PBE run on NiCuAl3 [P3m1, No. 156], (11-20)-oriented surface, 6.2 Å thick film finished: electronic density of states near the Fermi level (within about 0.2 eV) = 0.368 states/eV per atom
r2SCAN run on C14 ScMn2, (10-10)-oriented surface, 4.2 Å thick film (remark: doubtful) finished: electronic density of states near the Fermi level (within about 0.2 eV) = 1.025 states/eV per atom
revPBE run on tetragonal CrB, (110)-oriented surface, 5.1 Å thick film (remark: doubtful) finished: electronic density of states near the Fermi level (within about 0.2 eV) = 0.776 states/eV per atom
PBE run on CrB-type NiB, (001)-oriented surface, 10.4 Å thick film finished: electronic density of states near the Fermi level (within about 0.2 eV) = 0.317 states/eV per atom
LDA run on epsilon-Au3In finished: electronic density of states near the Fermi level (within about 0.2 eV) = 0.307 states/eV per atom
LDA run on FeTi2S4 [C2/m, No. 12], (001)-oriented surface, 10.0 Å thick film (remark: doubtful) finished: electronic density of states near the Fermi level (within about 0.2 eV) = 0.520 states/eV per atom
PBEsol run on L12 NbZn3, (111)-oriented surface, 9.1 Å thick film finished: electronic density of states near the Fermi level (within about 0.2 eV) = 0.695 states/eV per atom
PBEsol run on CoCu2 [P-3m1], (0001) surface, 19.0 Å film finished: electronic density of states near the Fermi level (within about 0.2 eV) = 0.871 states/eV per atom, spin polarization near E_F = -59.61 %, max. atomic spin moment m_s = 1.612 μB
r2SCAN run on TiSnS2Se2 [C2/m, No. 12] finished: electronic density of states near the Fermi level (within about 0.2 eV) = 0.218 states/eV per atom
PBE run on Co [Fm-3m, No. 225], (111)-oriented surface, 14.2 Å thick film finished: electronic density of states near the Fermi level (within about 0.2 eV) = 1.110 states/eV per atom, spin polarization near E_F = -72.74 %, max. atomic spin moment m_s = 1.727 μB
BLYP run on half-Heusler TiFeSb, (110)-oriented surface, 6.2 Å thick film finished: electronic density of states near the Fermi level (within about 0.2 eV) = 0.808 states/eV per atom, spin polarization near E_F = -45.81 %, max. atomic spin moment m_s = 1.714 μB
LDA run on orthorhombic TiNiSi [Pnma, No. 62], (100)-oriented surface, 12.3 Å thick film finished: electronic density of states near the Fermi level (within about 0.2 eV) = 0.624 states/eV per atom